Calculated properties

Task: estimate the PBEsol result for Li3TeS3F in R3m, No. 160.
Answer: bulk modulus 25 GPa

Task: estimate the PBEsol result for IrFe4 in I4/m, No. 87.
Answer: volume per atom 12 Å^3/atom

Q: What does HSE06 give for BaCuSO in Pmmm (-0.75% uniaxial strain along [001])?
A: The volume per atom is 20 Å^3/atom.

Q: What does LDA give for GaCo9Sc2 in P4/mmm, No. 123?
A: The net magnetization is 0.3 Bohr magnetons per atom.

Q: What does BEEF-vdW give for Mg6FeGe2 in P-62m, No. 189 (biaxially strained by -3% in the (11-20) plane)?
A: The DOS within ~0.2 eV of EF is 0.367 states/eV per atom, the electron spin polarization in an energy window around EF is -10.85 % and the largest local magnetic moment (spin contribution) is 2.020 μB.

Task: estimate the PBEsol+D3 result for Al2SnO4 in Cmcm, No. 63 (remark: doubtful: it includes the strain energy of another functional's geometry).
Answer: ΔEf -2.3 eV/atom

Task: estimate the HSE06 result for Ce2Sr3BaO6 in C2, No. 5.
Answer: net magnetization 0.2 Bohr magnetons per atom

Q: What does rVV10 give for Ni4Rh in I4/mmm, No. 139 (biaxially strained by +2% in the (001) plane)?
A: The net magnetization is 0.7 Bohr magnetons per atom.